hexagonal ScTi(20-23) slab (space group P-6m2, #187) by r2SCAN+rVV10 => specific surface energy 1.6 J/m^2
orthorhombic InGa15Mo8O48 (space group Fmm2, #42) by r2SCANh => total magnetic moment per atom 0.0 Bohr magnetons per atom
CuSi35C36 (space group P3m1) by DFT (r2SCAN) => maximum atomic magnetic moment μ_max 0.55 Bohr magnetons, volume magnetization μ0M 0.00 T, E(lowest non-FM order) − E(FM) -106 meV per magnetic atom
In3Se4 (space group C2/m) by r2SCAN+rVV10 => shear modulus G 17 GPa, elastic modulus (E) 44 GPa
tetragonal SrCu2GeS4 (space group I-42m, #121) by hybrid DFT (HSE06) => calculated band gap Eg 2.0 eV [experiment: SrCu2GeS4 (trigonal): band gap = 2.8 eV]
Li3PdCu3 (space group P63/m), (0001) surface by DFT (r2SCAN) => WF 3.5 eV
Mg2GaSbN4 (space group Pc) by hybrid DFT (HSE06) => calculated smallest direct band-gap energy Eg,dir 2.92 eV
Cs2TaNiS4 (space group C2/c) by r2SCAN+rVV10 => shear modulus G 9 GPa, elastic modulus (E) 23 GPa